{"formula": "gaseous CuHF", "case": "name: fluorohydridocopper", "xc": "ωB97M-V//ωB97X-D3(BJ)", "Cu 3d share of the extra electron's orbital in the relaxed anion [%]": 60, "Cu 4s share of the extra electron's orbital in the relaxed anion [%]": 30, "H 1s share of the extra electron's orbital in the relaxed anion [%]": 6, "root-mean-square radius of the extra electron's orbital in the relaxed anion [Å]": 1.2}
{"formula": "gaseous CuF(dmap)", "case": "name: (1-dimethylamino-2-propoxo)fluorocopper", "xc": "ωB97M-V//ωB97X-D3(BJ)", "Cu 3d share of the extra electron's orbital in the relaxed anion [%]": 59, "Cu 4s share of the extra electron's orbital in the relaxed anion [%]": 16, "O 2p share of the extra electron's orbital in the relaxed anion [%]": 8, "N 2p share of the extra electron's orbital in the relaxed anion [%]": 7, "root-mean-square radius of the extra electron's orbital in the relaxed anion [Å]": 1.5}